binary-encounter-Bethe (BEB) theory on Hartree-Fock orbitals with an ωB97M-V threshold gives gaseous AlHI2 (name: hydridodiiodoaluminium) (remark: not checked against measurements) a σ_ion (total, electron impact, 70 eV) of 13.3 Å², a σ_ion (total, electron impact, 100 eV) of 12.1 Å², a σ_ion (total, electron impact, 200 eV) of 8.66 Å², a σ_ion (total, electron impact, 500 eV) of 4.70 Å² and a σ_ion (total, electron impact, 1000 eV) of 2.76 Å².
binary-encounter-Bethe (BEB) theory on Hartree-Fock orbitals with an ωB97M-V threshold gives gaseous InMe2(OAc) (name: (acetato)dimethylindium) (remark: not checked against measurements) a σ_ion (total, electron impact, 70 eV) of 16.2 Å², a σ_ion (total, electron impact, 100 eV) of 16.2 Å², a σ_ion (total, electron impact, 200 eV) of 13.5 Å², a σ_ion (total, electron impact, 500 eV) of 8.28 Å² and a σ_ion (total, electron impact, 1000 eV) of 5.12 Å².
binary-encounter-Bethe (BEB) theory on Hartree-Fock orbitals with an ωB97M-V threshold predicts that gaseous IrHCl2 (name: dichlorohydridoiridium) (remark: not checked against measurements; Hartree-Fock's electronic state may differ from DFT's) has a σ_ion (total, electron impact, 70 eV) of 11.3 Å², a σ_ion (total, electron impact, 100 eV) of 11.0 Å², a σ_ion (total, electron impact, 200 eV) of 8.78 Å², a σ_ion (total, electron impact, 500 eV) of 5.18 Å² and a σ_ion (total, electron impact, 1000 eV) of 3.15 Å².
binary-encounter-Bethe (BEB) theory on Hartree-Fock orbitals with an ωB97M-V threshold predicts that gaseous TiMeCl2 (name: dichloro(methyl)titanium) (remark: not checked against measurements; Hartree-Fock's electronic state may differ from DFT's) has a σ_ion (total, electron impact, 70 eV) of 12.3 Å², a σ_ion (total, electron impact, 100 eV) of 11.9 Å², a σ_ion (total, electron impact, 200 eV) of 9.43 Å², a σ_ion (total, electron impact, 500 eV) of 5.52 Å² and a σ_ion (total, electron impact, 1000 eV) of 3.34 Å².